Calculated properties

* monoclinic ZrO2, Li_Zr center, charge -2, spin 1/2, about C1 symmetry, nucleus: Zr with 7 O at 2.05 to 2.27 Å, 4.77 Å from the atom with the most spin: DD-PBE0 on HSE06 geometries (remark: this charge is never the stable one; the isotropic part is numerically unsure by about 3 MHz; the isotropic part lacks core polarization) isotropic ⁹¹Zr HFCC -1.14 MHz